Calculated properties

1. O vacancy decorated with 2 H atoms near the amorphous ZrO$_2$/amorphous Al$_2$O$_3$ interface, within non-crystalline Al$_2$O$_3$, 0.1 Å from interface no. 1: HSE06 (remark: one site in one model; a metastable level; a nearby site is lower; a lower state of another sort isn't counted; this method missed its lab check) transition level above valence band of amorphous ZrO2 (+2/+1) 4.38 eV